## amorphous In-Zn oxide (In:Zn = 1:3), 81 O atoms, defect-free, quenched sample 5
r2SCAN results
remark: not checked against measurements; a learned potential made the glass
standard deviation of the initial-state O 1s core-level shift across atoms: 0.25 eV
lowest initial-state O 1s BE shift relative to the site average: -0.52 eV
maximum initial-state O 1s binding-energy shift relative to the mean over these atoms: 0.92 eV